Computed values

At the r2SCAN level, Se substituting for P (site 1 of 6) in InAlP2 (Cm) (1 in 18) shows a lattice constant a of 17.64 Å, a lattice constant b of 4.017 Å, a lattice constant c of 8.049 Å, a mean distance from the doped site to its 4 nearest neighbours of 2.681 Å and a change in volume per atom of 0.582 %.

At the r2SCAN level, W substituting for Mo in Nb7Mo (I4/mmm) (1 in 4) shows a lattice constant a of 4.632 Å, a lattice constant c of 13.16 Å, a mean distance from the doped site to its 8 nearest neighbours of 2.826 Å and a change in volume per atom of 0.052 %.

At the PBEsol level, a (100)-oriented slab of VGdO₄ (thickness: approx. 7 Å) shows a lattice constant a of 6.293 Å, a lattice constant b of 7.187 Å, a mean distance to the nearest neighbour of 1.796 Å and a height between the outermost atoms of 6.105 Å.

At the r2SCAN level, a silicon dopant on an indium site (Si_In) in tetragonal InAgMg₂Te₄ (I4̄2m, no. 121) (site fraction 1/4) shows a lattice constant a of 6.517 Å, a lattice constant c of 12.67 Å, a mean distance from the doped site to its 4 nearest neighbours of 2.683 Å and a change in volume per atom of -0.960 %.

At the PBEsol level, rhombohedral AlSc₂LaO₆ (R3, no. 146) shows a lattice constant a of 5.420 Å, a lattice constant c of 13.43 Å, a density of 5.127 g/cm³, a mean distance to the nearest neighbour of 1.996 Å and a mean distance from Sc to its 6 nearest neighbours of 2.122 Å.

At the r2SCAN level, SrAu3Zn2 (P6/mmm) shows a lattice constant a of 5.825 Å and a lattice constant c of 4.103 Å.

According to r2SCAN, a phosphorus dopant on a sulfur site (P_S) (site 2 of 2) in monoclinic GaY₄AsS₂ (P2/m, no. 10) (site fraction 1/8) has a lattice constant a of 7.066 Å, a lattice constant b of 3.974 Å, a lattice constant c of 7.041 Å, a mean distance from the doped site to its 6 nearest neighbours of 2.823 Å and a change in volume per atom of 0.278 %.

At the r2SCAN level, a cadmium dopant on an aluminum site (Cd_Al) in tetragonal AlInZr₂ (P4/mmm, no. 123) (site fraction 1/8) shows a lattice constant a of 3.081 Å, a lattice constant c of 8.728 Å, a mean distance from the doped site to its 12 nearest neighbours of 3.036 Å and a change in volume per atom of 0.686 %.